Simulation summary

formula  system  functional  remark  result
O-site N near the a-Al2O3/a-In3GaZn2O8 interface  0.1 Å into the amorphous In3GaZn2O8 from interface 1, at a site bonded to 1 Al + 1 Ga + 1 In  DFT (r2SCAN)  one site in one model; one charge is only metastable; the glass itself may hold the carrier; includes a wider rearrangement of the stack; an unsure charge correction; its depth differs with its charge; the same calculation in HSE06 missed its lab check  trap energy ET − EV for the +3/+2 transition, with respect to the a-In3GaZn2O8 valence band 1.47 eV
interstitial O near the interface of amorphous HfO2 on amorphous In3GaZn2O8  4.3 Å into the amorphous In3GaZn2O8 from interface 2, bonded to 1 In + 2 O at charge +2, bonded to 3 In + 1 Zn at charge -2  HISS  one site in one model; a metastable level in HSE06; the glass itself may hold the carrier; includes a wider rearrangement of the stack; not converged with the cell's size; the same calculation in HSE06 missed its lab check  trap energy ET − EV for the 0/-1 transition, with respect to the a-In3GaZn2O8 valence band 2.29 eV